Computed values

Calculations on tetragonal PbTiO₃ (under biaxial strain of +1.6% in the (001) plane) with PW91+SOC (remark: doubtful: it relaxed to a cell whose proportions differ from the given one's by over 8%) yield a calculated smallest direct gap of 2.740 eV.
Calculations on wurtzite BP with PBEsol yield a mean electron mass of 0.34 m_e. In the lab, BP (zincblende, F-43m) shows an electron mass of 0.67 m_e (300 K).
Calculations on B₆O [R-3m] (under biaxial strain of -2% in the (0001) plane) with PBEsol yield a mean electron mass of 0.33 m_e.
Calculations on hcp Cd with PBEsol yield a resistivity times mean free path, ρλ (in the basal plane) of 13.20 10⁻¹⁶ Ω m² and a resistivity times mean free path, ρλ (along c) of 10.54 10⁻¹⁶ Ω m².